Simulation summary

[DFT-r2SCAN] AuSr2GeSi2 in Fmmm, orthorhombic: interband ε2 (3 eV) = 12, interband ε2 (5 eV) = 6.8
[r²SCAN+U] Pu2LuO6 in Immm, orthorhombic: interband ε2 (0.5 eV) = 8.1, interband ε2 (0.75 eV) = 1.7, interband ε2 (1 eV) = 1.3, interband ε2 (1.25 eV) = 2.4, interband ε2 (1.5 eV) = 2.0, interband ε2 (2 eV) = 2.5
[DFT-r2SCAN] Ga2SrGe2 in P-3m1, trigonal: interband ε2 (3 eV) = 26, interband ε2 (5 eV) = 10
[DFT-r2SCAN] AlSr3Si3 in C2/m, monoclinic: interband ε2 (0.5 eV) = 17, interband ε2 (0.75 eV) = 24, interband ε2 (1 eV) = 15, interband ε2 (1.25 eV) = 12, interband ε2 (1.5 eV) = 12, interband ε2 (2 eV) = 15